- CsRbGeCl4 (I4mm, no. 107), +2% [110] uniaxial strain: DFT (LDA) lowest optical phonon at the zone centre (negative if imaginary) 32.84 cm⁻¹
- Ba2OTe (P4/nmm), +4.5% shear strain between [001] and [100]: DFT-PBEsol lowest optical phonon at the zone centre (negative if imaginary) 34.78 cm⁻¹, mean electronic relative permittivity 5.539, long-wavelength refractive index (mean over directions) 2.354
- Ba2Zn4Al2SiGe (Amm2): DFT-r2SCAN lowest optical phonon at the zone centre (negative if imaginary) 56.16 cm⁻¹
- ordered Ba0.5Ca0.5S (P6_3/mmc, no. 194): DFT-r2SCAN lowest optical phonon at the zone centre (negative if imaginary) 60.52 cm⁻¹, mean lattice thermal conductivity at 300 K 4.432 W/(m K), lattice thermal conductivity across the c axis at 300 K 4.652 W/(m K), lattice thermal conductivity along the c axis at 300 K 3.993 W/(m K), mean lattice thermal conductivity at 300 K with a single isotope of each element 4.487 W/(m K)
- MgZn3Hg2S5Se (Cm, no. 8): DFT-HSE06 lowest optical phonon at the zone centre (negative if imaginary) 23.90 cm⁻¹
- AgCu2PTe4 (I-42m): DFT-r2SCAN lowest optical phonon at the zone centre (negative if imaginary) 32.03 cm⁻¹, mean lattice thermal conductivity at 300 K 2.415 W/(m K), lattice thermal conductivity across the c axis at 300 K 2.510 W/(m K), lattice thermal conductivity along the c axis at 300 K 2.225 W/(m K), mean lattice thermal conductivity at 300 K with a single isotope of each element 2.429 W/(m K)
- CaO (P4_2/mnm, no. 136): WC lowest optical phonon at the zone centre (negative if imaginary) 74.37 cm⁻¹
- ScPdGa (P-6m2, no. 187): BEEF-vdW lowest optical phonon at the zone centre (negative if imaginary) 92.05 cm⁻¹
- TaMn4Ru (F-43m), -1% biaxial strain in the (111) plane: DFT-PBEsol lowest optical phonon at the zone centre (negative if imaginary) 114.5 cm⁻¹
- SrCuO2 (P4/mmm), on the lattice of CaCuO2: PBEsol+D4 lowest optical phonon at the zone centre (negative if imaginary) 157.9 cm⁻¹
- Cd2HgS2Te (Imm2, no. 44): DFT-HSE06 lowest optical phonon at the zone centre (negative if imaginary) 33.61 cm⁻¹
- CuHg2InTe4 (Cm, no. 8), (010) biaxial strain, ε = +1.2%: MACE-MPA-0 (machine-learned potential) lowest optical phonon at the zone centre (negative if imaginary) 21.86 cm⁻¹
- ordered ZnS0.4Se0.2Te0.4 (Cm, no. 8), (001) biaxial strain, ε = +2%: Stillinger-Weber (force field) lowest optical phonon at the zone centre (negative if imaginary) 77.40 cm⁻¹
- InGa4P3Sb2 (R3m): SG4 lowest optical phonon at the zone centre (negative if imaginary) 34.12 cm⁻¹
- ordered Rb0.5Na0.5ZnP (P4mm, no. 99): DFT-PBEsol lowest optical phonon at the zone centre (negative if imaginary) 76.06 cm⁻¹
- ordered SrPb2Te2.5S0.5 (C2/m, no. 12), lattice parameters set to Sr2Sn4Te5S values: DFT-PBEsol lowest optical phonon at the zone centre (negative if imaginary) 35.68 cm⁻¹